V2CP MAX phase (space group P63/mmc) | r2SCAN meta-GGA | mean interband ε″ (800–2500 nm): 36
lutetium ruthenium boride LuRuB$_{4}$ (space group Pbam) | r2SCAN meta-GGA | mean interband ε″ (800–2500 nm): 21
strontium zinc silicide SrZn$_{2}$Si$_{2}$ (space group I4/mmm) | r2SCAN meta-GGA | mean interband ε″ (800–2500 nm): 8.2
yttrium tungsten silicide Y$_{2}$W$_{3}$Si$_{4}$ (space group P2$_{1}$/c) | r2SCAN meta-GGA | mean interband ε″ (800–2500 nm): 35
Y-Ru-Al compound Y$_{2}$RuAl$_{3}$ (space group P6$_{3}$/mmc) | r2SCAN meta-GGA | mean interband ε″ (800–2500 nm): 35
Ti-Ru-Au compound Ti$_{3}$Ru$_{2}$Au (space group P4/mmm) | r2SCAN meta-GGA | mean interband ε″ (800–2500 nm): 32
terbium platinum germanide TbPtGe (space group Pnma) | r2SCAN meta-GGA | mean interband ε″ (800–2500 nm): 21
IrTe2 (space group C2/m) | r2SCAN meta-GGA | mean interband ε″ (800–2500 nm): 16
barium calcium tin antimonide Ba$_{2}$CaSn$_{2}$Sb$_{4}$ (space group C2/m) | r2SCAN+rVV10 | mean interband ε″ (800–2500 nm): 21
Zr3ZnAl (space group Cmcm) | r2SCAN meta-GGA | mean interband ε″ (800–2500 nm): 33
magnesium molybdenum rhodium boride Mg$_{2}$MoRh$_{5}$B$_{2}$ (space group P4/mbm) | r2SCAN meta-GGA | mean interband ε″ (800–2500 nm): 33
platinum copper indium boride Pt$_{4}$Cu$_{2}$In$_{2}$B (space group I4/mmm) | r2SCAN meta-GGA | mean interband ε″ (800–2500 nm): 23
Mg-Rh-Sn compound Mg$_{3}$RhSn (space group Cmcm) | r2SCAN meta-GGA | mean interband ε″ (800–2500 nm): 28
Ta-W-Ru compound Ta$_{6}$WRu$_{5}$ (space group Immm) | r2SCAN meta-GGA | mean interband ε″ (800–2500 nm): 37
SrAu12 (space group I4/mmm) | r2SCAN meta-GGA | mean interband ε″ (800–2500 nm): 43
Ca-Co-Ga compound CaCoGa$_{6}$ (space group P4/mmm) | r2SCAN meta-GGA | mean interband ε″ (800–2500 nm): 38
DyZn5 (space group P6/mmm) | r2SCAN meta-GGA | mean interband ε″ (800–2500 nm): 21
HfCu8Au3 (space group R3m) | r2SCAN meta-GGA | mean interband ε″ (800–2500 nm): 61
Nb-Rh-Zn compound NbRh$_{6}$Zn$_{5}$ (space group Cmmm) | r2SCAN meta-GGA | mean interband ε″ (800–2500 nm): 31
W-Mo-Cr compound W$_{4}$MoCr (space group P4/mmm) | r2SCAN meta-GGA | mean interband ε″ (800–2500 nm): 31
Sc-Ni compound Sc$_{3}$Ni$_{2}$ (space group P$\bar{3}$m1) | r2SCAN meta-GGA | mean interband ε″ (800–2500 nm): 29
lanthanum platinum boride La$_{2}$Pt$_{5}$B (space group I4mm) | r2SCAN meta-GGA | mean interband ε″ (800–2500 nm): 28
barium silver gallium germanide BaAgGaGe$_{2}$ (space group I$\bar{4}$m2) | r2SCAN meta-GGA | mean interband ε″ (800–2500 nm): 32
Zr-Nb-Bi compound ZrNbBi (space group I4/mmm) | r2SCAN meta-GGA | mean interband ε″ (800–2500 nm): 30